{"formula": "LiCeCu2P2", "sg": "P-3m1", "xc": "r²SCAN", "computed band gap [eV]": 0.00}
{"formula": "Rb2Te3", "sg": "Immm", "xc": "HSE", "computed band gap [eV]": 1.25}